Q: What does r2SCAN-D4/SMD//B3LYP-D4 give for the aqueous reaction Si(OH)₂F-OH + HF₂⁻ (Si–O bond scission) (3 additional explicit water molecules, 1 M etchant, associative mechanism) (remark: this method missed its lab check)?
A: The Gibbs energy of the product complex relative to the separated reactants (25 °C) is -19.3 kJ/mol.

Task: estimate the LC-ωPBE-D3(BJ)/SMD//B3LYP-D4 result for aqueous Si-Ge scission with F⁻ as the etching species (SiH₂(OH)-Ge(SiH₃)₃ cluster for SiGe) (3 additional explicit water molecules, 1 M etchant, associative mechanism) (remark: this method missed its lab check).
Answer: Gibbs energy of the product complex relative to the separated reactants (25 °C) -20.5 kJ/mol

Task: estimate the PBE0-D3(BJ)/SMD//B3LYP-D4 result for the reaction of the NH₂O⁻ anion with Si(OSiH₃)₂F–OSiH₃ (model compound for SiO₂) that cleaves the Si–O linkage in water (3 additional explicit water molecules, 1 M etchant, associative mechanism) (remark: this method missed its lab check).
Answer: Gibbs energy of the product complex relative to the separated reactants (25 °C) -17.8 kJ/mol

Q: What does ωB97M-V/SMD//B3LYP-D4 give for the aqueous cleavage of the Ge-O bond of Ge(OH)3-OH by HF with H3O⁺ (3 further explicit waters, etchant at 1 mol/L, its parts already together, associative path) (remark: this method missed its lab check)?
A: The Gibbs energy of the product complex relative to the separated reactants (25 °C) is 10.0 kJ/mol.

Task: estimate the ωB97M-V/C-PCM//B3LYP-D4 result for the aqueous cleavage of the Si-O bond of Si(OSi(OH)3)(OH)2-OSi(OH)3 (a cluster model of SiO2) by HF with H3O⁺ (with 3 extra water molecules treated explicitly, 1 mol L⁻¹ preassembled etchant, via an associative pathway) (remark: this method missed its lab check).
Answer: Gibbs energy of the product complex relative to the separated reactants (25 °C) 4.7 kJ/mol

Q: What does ωB97M-V/C-PCM//B3LYP-D4 give for the aqueous cleavage of the B-N bond of B(NH2)(OH)-NHB(NH2)2 (a cluster model of boron nitride) by OH⁻ (3 additional explicit water molecules, 1 M etchant, associative mechanism) (remark: this method missed its lab check)?
A: The Gibbs energy of the product complex relative to the separated reactants (25 °C) is -5.7 kJ/mol.

Q: What does ωB97M-V/SMD//B3LYP-D4 give for the aqueous cleavage of the Si-As bond of SiH2(OH)-AsH2 (a cluster model of arsenic-doped silicon) by F⁻ (3 additional explicit water molecules, 1 M etchant, associative mechanism) (remark: this method missed its lab check)?
A: The Gibbs energy of the product complex relative to the separated reactants (25 °C) is -42.8 kJ/mol.

Q: What does ωB97M-V/SMD//B3LYP-D4 give for P–O bond cleavage in PH(O)(OCH₂CH₃)-OCH₂CH₃ via acid hydrolysis with H₃O⁺ in water (3 additional explicit water molecules, 1 M etchant, associative mechanism) (remark: this method missed its lab check; a structure keeps a stray imaginary mode; probably too high, as the hydronium must stay beside the bond)?
A: The Gibbs energy of the product complex relative to the separated reactants (25 °C) is 16.7 kJ/mol.

Task: estimate the LC-ωPBE-D3(BJ)/SMD//B3LYP-D4 result for the cleavage of the Si–O bond in SiF₃-OSi(CH₃)₃ (a model cluster for a silylated oxide or low-k dielectric) by aqueous OH⁻ (3 additional explicit water molecules, 1 M etchant, associative mechanism) (remark: this method missed its lab check).
Answer: Gibbs energy of the product complex relative to the separated reactants (25 °C) -50.8 kJ/mol

Q: What does LC-ωPBE-D3(BJ)/SMD//B3LYP-D4 give for the aqueous cleavage of the Si-O bond of Si(OH)3-OAl(OH)3⁻ (a cluster model of a silicate of Al) by HF (3 additional explicit water molecules, 1 M etchant, associative mechanism) (remark: this method missed its lab check; includes the metal's uptake of water; the metal may hold too few waters; forms with a further bridge, which can be much lower, were left out)?
A: The Gibbs energy of the product complex relative to the separated reactants (25 °C) is 8.2 kJ/mol.

Q: What does r2SCAN-D4/SMD//B3LYP-D4 give for the aqueous cleavage of the Si-Si bond of Si(OH)3-SiH3 (a cluster model of silicon) by OH⁻ (3 further explicit waters, etchant at 1 mol/L, associative path) (remark: this method missed its lab check)?
A: The Gibbs energy of the product complex relative to the separated reactants (25 °C) is -117.2 kJ/mol.

Q: What does r2SCAN-D4/SMD//B3LYP-D4 give for the aqueous cleavage of the Si-Si bond of SiH2(SiH3)-SiH3 (a cluster model of silicon) by water (helped by NH3) (3 further explicit waters, etchant at 1 mol/L, associative path) (remark: this method missed its lab check)?
A: The Gibbs energy of the product complex relative to the separated reactants (25 °C) is -40.4 kJ/mol.

Task: estimate the ωB97M-V/C-PCM//B3LYP-D4 result for the reaction of the OH⁻ anion with Si(OH)₃–NHSi(CH₃)₃ (model compound for SiCN) that cleaves the Si–N linkage in water (3 additional explicit water molecules, 1 M etchant, associative mechanism) (remark: this method missed its lab check).
Answer: Gibbs energy of the product complex relative to the separated reactants (25 °C) -32.5 kJ/mol

Q: What does LC-ωPBE-D3(BJ)/SMD//B3LYP-D4 give for the cleavage of the Si–Si bond in the Si cluster model SiH(SiH₃)₂-SiH₃ by aqueous OH⁻ (3 additional explicit water molecules, 1 M etchant, associative mechanism) (remark: this method missed its lab check)?
A: The Gibbs energy of the product complex relative to the separated reactants (25 °C) is -48.8 kJ/mol.

Task: estimate the DLPNO-CCSD(T)/CBS//B3LYP-D4 plus ωB97M-V/SMD solvation result for the breaking of the silicon–oxygen bond of SiF₃–OB(OH)₂, a molecular model of borosilicate glass, by solvent water (+3 explicit H2O, pure H2O, associative) (remark: this method missed its lab check).
Answer: Gibbs energy of the product complex relative to the separated reactants (25 °C) 7.2 kJ/mol

Task: estimate the DLPNO-CCSD(T)/CBS//B3LYP-D4 plus ωB97M-V/SMD solvation result for the aqueous cleavage of the In-P bond of In(OH)2(H2O)-PH2 (a cluster model of InP) by HF (no further explicit waters, etchant at 1 mol/L, a path on which the metal first binds the new group) (remark: this method missed its lab check; includes the metal's uptake of water; the metal may hold too few waters).
Answer: Gibbs energy of the product complex relative to the separated reactants (25 °C) 6.2 kJ/mol